DFT-HSE06 predicts that CdLi₄Ge₂Te₂Se₅ [P1, triclinic] has a theoretical band gap of 2.48 eV.

DFT-r2SCAN predicts that Zr3InC2Sb [R3m] has a magnetic moment of 0.00 μB/atom.